Calculations on a Si vacancy with added 3 H near the interface of Si4O5N2 on Si(001) (distance from interface 1 into the Si: 3.4 Å) with TASK (remark: one site in one model; shallow levels aren't counted) yield an equilibrium trap charge state with EF at Ev of Si of 0.00 e and a stable charge q with the Fermi energy at the bottom of the Si conduction band of -1 e. With HISS, we obtain for an O vacancy with added F near the interface of Al-doped HfO2/SiO2 on Si(001) (0.5 Å into the amorphous SiO2 from interface 2, the first interface of SiO2 with HfO2) (remark: one site in one model; shallow levels aren't counted; the passivant doesn't stay bonded at the defect; includes a wider rearrangement of the stack) an equilibrium trap charge state with EF at Ev of Si of 1 e and a stable charge q with the Fermi energy at the bottom of the Si conduction band of -1 e. With HSE, we obtain for nitrogen vacancy near the Si3N4/Si(001) interface (z = 0.3 Å into amorphous Si3N4, with z = 0 at interface 1) (remark: one site in one model; shallow levels aren't counted; a nearby site is lower; a lower state of another sort isn't counted; the carrier is trapped on other atoms nearby; the defect moves or rebonds away from this site) an equilibrium trap charge state with EF at Ev of Si of 1 e and a stable charge q with the Fermi energy at the bottom of the Si conduction band of -1 e. With HSE, we obtain for the oxygen vacancy with added sulfur near the interface between HfO2 and (001) silicon (0.3 Å deep in a-HfO2 from interface 1 (top (001) surface of Si)) (remark: one site in one model; shallow levels aren't counted; includes a wider rearrangement of the stack) an equilibrium trap charge state with EF at Ev of Si of 2 e and a stable charge q with the Fermi energy at the bottom of the Si conduction band of 0.00 e. With HISS, we obtain for an O vacancy near the interface in ZrO2/SiO2/Si(001) (interface 3, second contact of SiO2 with ZrO2, 1.7 Å into a-SiO2, site coordinated by 2 Si) (remark: one site in one model; shallow levels aren't counted; includes a wider rearrangement of the stack) an equilibrium trap charge state with EF at Ev of Si of 2 e and a stable charge q with the Fermi energy at the bottom of the Si conduction band of 0.00 e. Calculations on an As-substituted Si dangling-bond site (two Si and one O back-bonds) near the Al2O3/Si(001) interface (interface 2 (lower Si(001) face in contact with Al2O3), 0.6 Å into the Si) with TASK (remark: one site in one model; shallow levels aren't counted) yield an equilibrium trap charge state with EF at Ev of Si of -1 e and a stable charge q with the Fermi energy at the bottom of the Si conduction band of -2 e. With HSE, we obtain for interstitial H near the Si2N2O/Si(001) interface (z = 0.8 Å into a-Si2N2O (z = 0 at interface 1), nearest bonded atoms 1 Si at q = +1 and 1 Si at q = -1) (remark: one site in one model; shallow levels aren't counted; includes a wider rearrangement of the stack) an equilibrium trap charge state with EF at Ev of Si of 1 e and a stable charge q with the Fermi energy at the bottom of the Si conduction band of -1 e. With TASK, we obtain for N on O's site near the interface of SiO2 on Si(001) (site with 2 bonded Si neighbours, 0.3 Å into Si from interface 2) (remark: one site in one model; shallow levels aren't counted) an equilibrium trap charge state with EF at Ev of Si of 0.00 e and a stable charge q with the Fermi energy at the bottom of the Si conduction band of -1 e.